DFT results

[r²SCAN] TlSrF5 (space group C2/c): VB1–VB2 splitting = 0.05 eV
[r2SCAN+rVV10] LaSb3 (space group Pm-3m): unscreened free-electron (Drude) plasma energy = 7.38 eV, position of the lowest plasmon resonance = 14.79 eV, quasi-static Q_LSPR (−ε1/ε2) at 633 nm = 0.43, percentage of solar radiation absorbed by an opaque slab = 28 %, visible light transmittance of a 10 nm film = 18 %, mean imaginary part of the interband dielectric function from 800 to 2500 nm = 40